First-principles data

At the rev-vdW-DF2 level, Si5C4Ge (R3m) shows an enthalpy of formation of -0.03 eV per atom.